Simulation summary

According to r²SCAN with spin–orbit coupling, free holes in BaCu2P4 in Fddd (remark: The undoped crystal's own electrons and holes change the coefficient by 10 μV/K or more up to 10²¹ per cm³ at 300 K, up to 10²¹ at 600 K and up to 10²¹ at 900 K, and the second set's often at heavier doping and lower temperature too. Those values, of which some even have their sign reversed, hang on the overlap, and on giving electrons and holes the same relaxation time. r2SCAN can close a real gap. HSE06 gives these bands no gap) has a highest power factor over relaxation time (300 K) of 1.9 ×10¹⁰ W/(m K² s), a highest power factor over relaxation time (600 K) of 4.6 ×10¹⁰ W/(m K² s) and a highest power factor over relaxation time (900 K) of 5.9 ×10¹⁰ W/(m K² s).

At the r²SCAN with spin–orbit coupling level, WH in P63/mmc (remark: The undoped crystal's own electrons and holes change the coefficient by 10 μV/K or more up to 10²¹ per cm³ at 300 K, up to 10²¹ at 600 K and up to 10²¹ at 900 K, and the second set's often at heavier doping and lower temperature too. Those values hang on the overlap, and on giving electrons and holes the same relaxation time. r2SCAN can close a real gap) shows a undoped Seebeck coefficient (a, 300 K) of -4 μV/K, a undoped Seebeck coefficient (a, 600 K) of -5 μV/K, a undoped Seebeck coefficient (a, 900 K) of -5 μV/K, a undoped Seebeck coefficient (c, 300 K) of 3 μV/K, a undoped Seebeck coefficient (c, 600 K) of 6 μV/K and a undoped Seebeck coefficient (c, 900 K) of 7 μV/K.

According to r²SCAN, Na2Tm2B2TeO10 in P21/c has a vibrational free energy (50 K) of 82 meV/atom, a vibrational free energy (100 K) of 81 meV/atom, a vibrational free energy (200 K) of 72 meV/atom, a vibrational free energy (298 K) of 57 meV/atom, a vibrational free energy (600 K) of -24 meV/atom and a vibrational free energy (1000 K) of -184 meV/atom.

According to r²SCAN with spin–orbit coupling, CaZnGe in P-6m2 (remark: The undoped crystal's own electrons and holes change the coefficient by 10 μV/K or more up to 10²¹ per cm³ at 300 K, up to 10²¹ at 600 K and up to 10²¹ at 900 K, and the second set's often at heavier doping and lower temperature too. Those values, of which some even have their sign reversed, hang on the overlap, and on giving electrons and holes the same relaxation time. r2SCAN can close a real gap. HSE06 gives these bands no gap) has a undoped conductivity over relaxation time (300 K) of 97 ×10¹⁸ per Ω m s, a undoped conductivity over relaxation time (600 K) of 97 ×10¹⁸ per Ω m s and a undoped conductivity over relaxation time (900 K) of 100 ×10¹⁸ per Ω m s.